Computed values

Task: estimate the BEEF-vdW on rev-vdW-DF2 geometries result for an ordered monolayer of the thiol C18H38S (R-SH → RS* + ½ H2, R = octadecyl) on bare (111)-oriented copper surface (areal density 5.21 nm⁻², 2-molecule supercell) (remark: not checked against measurements).
Answer: substrate workfunction (WF) before SAM deposition 4.99 eV